Computed values

Within r²SCAN+rVV10, the reaction Si2Cl6 → Si2Cl5* + Cl* at a full inhibitor layer of butanethiol (bound by BuSH → C4H9* + S* + ½ H2; 2.7 per nm²) on bare W(110) surface (1.48 nm² cell) (remark: an unconfirmed saddle) is found to have a net Bader charge of the reacting W atom at the TS of 0.32 e, a net Bader charge of the reacting Cl atom at the TS of -0.74 e and a net Bader charge of the reacting Si atom at the TS of 2.04 e.